Calculated properties

B3LYP-D4/C-PCM predicts that the first intermediate in the aqueous cleavage of the Si-Si bond of Si(SiH3)(OH)F-SiH3 (a cluster model of silicon) by F⁻ (3 further explicit waters, etchant at 1 mol/L, associative path; at this point: adduct) has a distance between the central Si and the leaving Si of 2.358 angstrom.
B3LYP-D4/C-PCM predicts that the first transition state in the aqueous cleavage of the Si-Si bond of SiF-Si across the dimer of a nine-atom cage cut from Si(100) and capped with H (a cluster model of silicon) by HF2⁻ (3 further explicit waters, etchant at 1 mol/L, associative path; at this point: Si-F forms) has a distance between the central Si and the leaving Si of 2.364 angstrom, a magnitude of the imaginary wavenumber of 93 cm-1, a Si···F distance for the bond being formed of 2.280 angstrom and a forming bond–leaving group bond angle of 78 °.